Simulation summary

aminated monoclinic HfO2(001), with 3.8 bridging NH2 and 3.8 bridging OH per nm², then modified (added HCl: 5.7 per nm²), recoil ejection of Cl from the surface, kick along the outward normal to the Cl atom, which has no covalent bonds to the surface and lies 0.08 Å below the highest atom, 1.06 nm² cell at 0 K by r²SCAN molecular dynamics (remark: not checked against measurements; it's so stretched that it may come apart) -> est. post-escape outward K.E. of Cl(NH4) (recoil energy 6.182 eV) 2.51 eV, est. post-escape outward K.E. of Cl(NH4) (recoil energy 6.522 eV) 2.65 eV, est. post-escape outward K.E. of Cl(NH4) (recoil energy 6.881 eV) 2.68 eV